{"compound": "ScWSi", "space_group": "Pnma", "system": "(101) surface, slab: large", "method": "the study of adsorption in BEEF-vdW (on RPBE's structures)", "BEEF-vdW error estimate for E_ads(C) [eV]": 0.18, "BEEF-vdW error estimate for E_ads(O) [eV]": 0.31, "BEEF-vdW ensemble standard deviation of E_ads(C) − E_ads(O) [eV]": 0.29}
{"compound": "SmPtP", "space_group": "P-6m2", "system": "(10-11) slab, slab: large", "method": "the study of adsorption in BEEF-vdW (on RPBE's structures)", "BEEF-vdW error estimate for E_ads(C) [eV]": 0.15, "BEEF-vdW error estimate for E_ads(O) [eV]": 0.25, "BEEF-vdW ensemble standard deviation of E_ads(C) − E_ads(O) [eV]": 0.35}
{"compound": "BaPdGe2", "space_group": "Cmcm", "system": "(110) slab, slab: large", "method": "the study of adsorption in BEEF-vdW (on RPBE's structures)", "BEEF-vdW error estimate for E_ads(C) [eV]": 0.24, "BEEF-vdW ensemble spread in ΔE_ads(CH3) [eV]": 0.12, "Bayesian error estimate (BEEF-vdW) for the difference in carbon and CH3 adsorption energies [eV]": 0.27}